First-principles data

Crystal	Case	Theory	Remark	Binding energy of F relative to a free F atom (positive if bound), Fermi level at the VBM of amorphous InGaZnO4 [eV]	Dissociation energy for release of a free F atom, EF at midgap of a-InGaZnO4 [eV]	Dissociation energy for release of a free F atom, EF = E_CBM of a-InGaZnO4 [eV]
V_O with added F near the a-SiO2/a-InGaZnO4 interface	1.3 angstroms inside the InGaZnO4 (amorphous) from interface 1	r²SCAN	one site in one model; a lower structure may be missing; not checked against measurements	3.58	4.33	5.09
V_O with added F near the a-Al2O3/a-InGaZnO4 interface	2.0 angstroms inside the Al2O3 (amorphous) from interface 1	r²SCAN	one site in one model; a lower structure may be missing; not checked against measurements	4.59	5.34	6.10